DFT results

Calculations on BiHf17Sn6O48 in P2, no. 3 with r²SCAN yield a mass per unit volume of 8.89 g/cm3, a decomposition energy (negative if stable) of 43 meV/atom and a cohesive energy of 6.86 eV/atom.
Calculations on CrSnF7 in P21/c with r²SCAN yield a calculated E_gap of 2.94 eV.